PbBe4HfO7 in P63mc; r2SCAN meta-GGA; density 7.24 g/cm³; E_hull (compound itself excluded from the hull) 31 meV atom⁻¹; E_coh 6.28 eV per atom
rhombohedral Al2MgS4 in R-3m, rhombohedral; r2SCAN+rVV10; density 2.39 g/cm³; E_hull (compound itself excluded from the hull) 38 meV atom⁻¹; E_coh 4.46 eV per atom
monoclinic ordered CaGa1.75Al0.25O4 in Pm, monoclinic; r2SCAN meta-GGA; density 5.44 g/cm³; E_hull (compound itself excluded from the hull) 12 meV atom⁻¹; E_coh 5.31 eV per atom
β-Ag2Te in P21/c, monoclinic; r2SCAN+rVV10; density 8.24 g/cm³; E_hull (compound itself excluded from the hull) 34 meV atom⁻¹; E_coh 3.00 eV per atom; density of states at the Fermi energy 0.00 per eV per atom [measured: density = 8.4 g/cm³ (hessite, calculated from X-ray cell), cohesive energy = 2.82 eV per atom (heats of formation)]
monoclinic Ge4Mn3Pd2 in Pm, monoclinic; r2SCAN meta-GGA; density 7.58 g/cm³; E_coh 3.87 eV per atom; density of states at the Fermi energy 0.347 per eV per atom
Ti11Mo10Al59 in C2/m; r2SCAN meta-GGA; density 4.18 g/cm³; E_hull (compound itself excluded from the hull) 23 meV atom⁻¹; E_coh 4.38 eV per atom; density of states at the Fermi energy 0.36 per eV per atom
monoclinic Hf2O9RbY3 in P21/m, monoclinic; DFT (PBEsol); density 6.79 g/cm³; E_hull (compound itself excluded from the hull) 50 meV atom⁻¹
triclinic Ba7Bi2Te4 in P1, triclinic; r2SCAN+rVV10; density 5.55 g/cm³; E_hull (compound itself excluded from the hull) 99 meV atom⁻¹; E_coh 4.04 eV per atom
RuTaO4 in P-421m; r2SCAN meta-GGA; density 8.59 g/cm³; E_hull (compound itself excluded from the hull) 20 meV atom⁻¹; E_coh 6.47 eV per atom
orthorhombic B6ErHoW in Pbam, orthorhombic; r2SCAN+rVV10; density 10.04 g/cm³; E_hull (compound itself excluded from the hull) 5 meV atom⁻¹; density of states at the Fermi energy 0.09 per eV per atom
monoclinic C8MnTi6V in P2/m, monoclinic; r2SCAN meta-GGA; density 5.19 g/cm³; E_coh 6.83 eV per atom; density of states at the Fermi energy 0.205 per eV per atom
alpha-NbO5P; r2SCAN meta-GGA; density 4.00 g/cm³; E_hull (compound itself excluded from the hull) -37 meV atom⁻¹; E_coh 6.12 eV per atom